Experimentally, bulk GaP (F-43m) has a smallest direct gap of 2.77 eV (E0 transition). HSE06@PBE predicts that the (110) surface of zincblende GaP in F-43m, cubic (3.9 Å film) has a calculated minimum vertical band gap of 2.821 eV. GFN1-xTB (tight binding) gives Si$_4$Ge$_3$Sn in P3m1, trigonal a calculated E$_{gap}$ of 0.00 eV. PBEsol predicts that the (11-20) surface of Al$_2$CS in R3m, rhombohedral (5.1 Å film) has a WF of 4.43 eV. LDA predicts that a neutral Si vacancy (site 1 of 2) in GeSi$_3$O$_8$ in Cmmm, orthorhombic (24-atom cell, from the pure elements) (remark: doubtful: it includes the strain energy of another functional's geometry) has an E$_{form}$ of 14.79 eV. HSE06 gives the (001) surface of AlPO$_4$ in P2$_1$, monoclinic (9.0 Å film) an E$_{vac}$ − E$_{CBM}$ of 3.63 eV. PBEsol predicts that the (010) surface of Al$_4$GaAs$_5$ in Cm, monoclinic (4.0 Å film) has an E$_{surf}$ of 0.65 J/m^2. r2SCAN gives Cd5S4Se in R3m a calculated E$_{gap}$ of 1.18 eV. PBEsol gives Sr substituting for K (20-fold site) in K3NaS2O8 in P-3m1 (1 in 9) a unit-cell parameter a of 5.725 angstrom, a length of lattice vector c of 7.364 angstrom, a ⟨d$_{NN}$⟩ at the dopant site of 2.447 angstrom and an atomic volume change ΔΩ/Ω$_0$ of 3.033 %. rev-vdW-DF2 predicts that a two-dimensional structure of GeBi$_2$Se$_2$Te$_2$ in R3m, rhombohedral (2 layers) (remark: doubtful) has a WF of 4.31 eV. PBEsol predicts that NiCoSi$_4$ in Pmmn, orthorhombic has a mean atomic volume of 12.6 A^3/atom. PBE+D3(BJ) gives a two-dimensional structure of ZnCdCl$_4$ in C2/m, monoclinic (2 layers) an average distance from each atom to its closest neighbor of 2.513 angstrom, a vertical distance between the top and bottom atoms of 8.762 angstrom and an average spacing between neighboring layers of 5.881 angstrom. PBEsol0 predicts that Ti on the Zr site in ZrCs$_2$I$_6$ in Fm-3m, cubic (1 in 4) has a calculated maximum gap around the Fermi energy of 2.816 eV and a calculated energy gap between occupied and unoccupied states of 2.816 eV. MACE-MPA-0+D3(BJ) (machine-learned potential) predicts that BaSrZr2O6 in I-42m has a min. optical phonon freq. at Γ (imag. as negative) of -59.76 cm⁻¹. r²SCAN+D3(BJ) predicts that CuAuO$_4$F$_2$ in C2, monoclinic has a harmonic mean of the directional hole effective masses of 2.284 m0. TPSS predicts that a two-dimensional structure of ZrHf$_2$S$_2$Se$_4$ in Cm, monoclinic (1 layer) has a harmonic mean of the directional hole effective masses of 0.207 m0. r2SCAN gives Mg substituting for Al in Ga2AlP2As in P3m1 (1 in 4) (remark: doubtful: the moment doesn't fit the electron count, so bands are partly filled on this k-mesh) a calculated maximum gap around the Fermi energy of 1.471 eV and a calculated energy gap between occupied and unoccupied states of 0.000 eV.